Calculated properties

TASK run on oxygen vacancy near the a-Al2O3/a-InGa3Zn2O8 interface, layer: amorphous InGa3Zn2O8, distance from interface 1: 0.3 Å, bonded atoms: 1 Al + 1 Ga + 1 Zn (remark: one site in one model; shallow levels aren't counted; includes a wider rearrangement of the stack; a lower structure may be missing) finished: equilibrium trap charge state with EF at Ev of a-InGa3Zn2O8 = 2 e, thermodynamically stable charge state for EF at the a-InGa3Zn2O8 CBM = 0.00 e
r2SCAN + T-matrix and Boltzmann transport run on 3C-silicon carbide, Ta_C defect, relaxed off-site Ta, interstitial–vacancy-like configuration, defect charge +3, excluding scattering by free electrons and holes (remark: this method missed its lab check on dopants that give free carriers; the defect's scattering is probably a little low; may not be converged in the phonon mesh) finished: lattice thermal conductivity at 300 K for a defect concentration of 1 × 10¹⁷ cm⁻³ = 497 W m⁻¹ K⁻¹, phonon thermal conductivity at 300 K and a defect density of 1 × 10¹⁸ cm⁻³ = 450 W m⁻¹ K⁻¹, phononic thermal conductivity at 300 K with 1 × 10¹⁹ defects per cubic centimetre = 300 W m⁻¹ K⁻¹, lattice thermal conductivity at 300 K for a defect concentration of 1 × 10²⁰ cm⁻³ = 115 W m⁻¹ K⁻¹